compound	symmetry	system	theory	DOS near E$_F$ (about ±0.2 eV) [states/eV per atom]
Sn$_2$CdPbSb$_4$	I$\bar{4}$, no. 82	(001) biaxial strain, ε = +1.6%	rev-vdW-DF2	0.393